Sc$_{2}$HfRu$_{3}$ intermetallic (P4/mmm, tetragonal) by MACE-MPA-0 (machine-learned potential) -> arithmetic mean of the Voigt and Reuss shear moduli 73.00 GPa, modulus of elasticity (Hill average) 189.2 GPa, stiffness matrix element C11 329.6 GPa, stiffness matrix element C12 75.58 GPa, stiffness matrix element C13 68.10 GPa, stiffness matrix element C33 306.3 GPa
Sc$_{6}$Te$_{2}$Se (C2/m, monoclinic) by PET-MAD-S 1.6 (machine-learned potential) -> arithmetic mean of the Voigt and Reuss shear moduli 38.14 GPa, modulus of elasticity (Hill average) 96.71 GPa, Poisson's ratio from the Hill-averaged bulk and shear moduli 0.268, isotropic aggregate V$_{P}$ 4.966 km s⁻¹, transverse wave speed c$_{T}$ in a polycrystalline solid 2.796 km s⁻¹, elastic Debye temperature θ$_{D}$ 326.4 K
Ti$_{4}$MoC$_{4}$ (titanium molybdenum carbide) (I4/m, tetragonal) by MACE-MPA-0 (machine-learned potential) -> arithmetic mean of the Voigt and Reuss shear moduli 160.1 GPa, modulus of elasticity (Hill average) 396.1 GPa, stiffness matrix element C11 469.8 GPa, stiffness matrix element C12 139.4 GPa, stiffness matrix element C13 126.3 GPa, stiffness matrix element C33 543.8 GPa
Co5Ni7B4 (P1) by PET-OMat-S (machine-learned potential) -> arithmetic mean of the Voigt and Reuss shear moduli 75.37 GPa, modulus of elasticity (Hill average) 204.4 GPa, highest Γ-point phonon frequency of the simulation cell 519.1 cm^-1, Poisson's ratio from the Hill-averaged bulk and shear moduli 0.356, isotropic aggregate V$_{P}$ 6.336 km s⁻¹, transverse wave speed c$_{T}$ in a polycrystalline solid 2.994 km s⁻¹
TaAg$_{5}$Pt$_{3}$ intermetallic (Imm2, orthorhombic) by PET-OMAD-S (machine-learned potential) -> arithmetic mean of the Voigt and Reuss shear moduli 52.43 GPa, modulus of elasticity (Hill average) 141.8 GPa, highest Γ-point phonon frequency of the simulation cell 183.8 cm^-1, Poisson's ratio from the Hill-averaged bulk and shear moduli 0.352, isotropic aggregate V$_{P}$ 3.915 km s⁻¹, transverse wave speed c$_{T}$ in a polycrystalline solid 1.870 km s⁻¹
YGeBi (Cmcm, orthorhombic) by SevenNet-0 (machine-learned potential) -> arithmetic mean of the Voigt and Reuss shear moduli 15.03 GPa, modulus of elasticity (Hill average) 41.00 GPa, Poisson's ratio from the Hill-averaged bulk and shear moduli 0.364, isotropic aggregate V$_{P}$ 3.005 km s⁻¹, transverse wave speed c$_{T}$ in a polycrystalline solid 1.389 km s⁻¹, elastic Debye temperature θ$_{D}$ 156.6 K
Bi$_{2}$Au$_{7}$AgIn$_{4}$Sb$_{2}$ (Cm, monoclinic) by PET-OMAD-S (machine-learned potential) -> arithmetic mean of the Voigt and Reuss shear moduli 12.34 GPa, modulus of elasticity (Hill average) 35.30 GPa, highest Γ-point phonon frequency of the simulation cell 145.5 cm^-1, Poisson's ratio from the Hill-averaged bulk and shear moduli 0.430, isotropic aggregate V$_{P}$ 2.841 km s⁻¹, transverse wave speed c$_{T}$ in a polycrystalline solid 0.994 km s⁻¹
Hf3SnTe4 (I4mm) by rVV10 -> arithmetic mean of the Voigt and Reuss shear moduli 23.11 GPa, modulus of elasticity (Hill average) 58.01 GPa, highest Γ-point phonon frequency of the simulation cell 156.2 cm^-1, Poisson's ratio from the Hill-averaged bulk and shear moduli 0.255
BaCaIrZn$_{6}$ intermetallic (P3m1, trigonal) by PET-OMat-S (machine-learned potential) -> arithmetic mean of the Voigt and Reuss shear moduli 19.00 GPa, modulus of elasticity (Hill average) 50.27 GPa, highest Γ-point phonon frequency of the simulation cell 188.8 cm^-1, Poisson's ratio from the Hill-averaged bulk and shear moduli 0.323, isotropic aggregate V$_{P}$ 3.263 km s⁻¹, transverse wave speed c$_{T}$ in a polycrystalline solid 1.669 km s⁻¹
MgGePAs (I2$_{1}$2$_{1}$2$_{1}$, orthorhombic) by PET-MAD-S 1.6 (machine-learned potential) -> arithmetic mean of the Voigt and Reuss shear moduli 30.15 GPa, modulus of elasticity (Hill average) 77.64 GPa, highest Γ-point phonon frequency of the simulation cell 359.5 cm^-1, Poisson's ratio from the Hill-averaged bulk and shear moduli 0.288, isotropic aggregate V$_{P}$ 5.306 km s⁻¹, transverse wave speed c$_{T}$ in a polycrystalline solid 2.897 km s⁻¹
ZnSnWO$_{6}$ (zinc tin tungsten oxide) (P$\bar{3}$1c, trigonal) by SevenNet-0 (machine-learned potential) -> arithmetic mean of the Voigt and Reuss shear moduli 65.57 GPa, modulus of elasticity (Hill average) 173.6 GPa, stiffness matrix element C11 254.3 GPa, stiffness matrix element C12 140.5 GPa, stiffness matrix element C13 121.2 GPa, stiffness matrix element C33 212.2 GPa
W2MoGe2Si4 (I4mm) by SevenNet-l3i5 (machine-learned potential) -> arithmetic mean of the Voigt and Reuss shear moduli 90.94 GPa, modulus of elasticity (Hill average) 238.9 GPa, stiffness matrix element C11 285.2 GPa, stiffness matrix element C12 216.4 GPa, stiffness matrix element C13 110.7 GPa, stiffness matrix element C33 485.1 GPa
Mg2AsP7 (P1) by PBEsol -> arithmetic mean of the Voigt and Reuss shear moduli 35.39 GPa, modulus of elasticity (Hill average) 88.71 GPa, highest Γ-point phonon frequency of the simulation cell 470.2 cm^-1, median optical transition energy 3.940 eV, mixing enthalpy with respect to P21/c MgP$_{4}$ and P21/c MgAs$_{4}$ 11.45 meV/atom, Poisson's ratio from the Hill-averaged bulk and shear moduli 0.253
In$_{5}$AsSb$_{4}$ (I$\bar{4}$, tetragonal) by MACE-MPA-0+D3(BJ) (machine-learned potential) -> arithmetic mean of the Voigt and Reuss shear moduli 17.07 GPa, modulus of elasticity (Hill average) 45.55 GPa, stiffness matrix element C11 64.32 GPa, stiffness matrix element C12 33.83 GPa, stiffness matrix element C13 39.84 GPa, stiffness matrix element C33 57.65 GPa
Pt8Pd (I4/mmm) by PET-MAD-S 1.6 (machine-learned potential) -> arithmetic mean of the Voigt and Reuss shear moduli 31.18 GPa, modulus of elasticity (Hill average) 89.14 GPa, stiffness matrix element C11 263.4 GPa, stiffness matrix element C12 175.8 GPa, stiffness matrix element C13 194.2 GPa, stiffness matrix element C33 238.3 GPa
Co$_{4}$ZnGa$_{3}$ intermetallic (P4/mmm, tetragonal) by PET-OMat-S (machine-learned potential) -> arithmetic mean of the Voigt and Reuss shear moduli 78.11 GPa, modulus of elasticity (Hill average) 203.2 GPa, stiffness matrix element C11 231.6 GPa, stiffness matrix element C12 143.4 GPa, stiffness matrix element C13 135.9 GPa, stiffness matrix element C33 235.8 GPa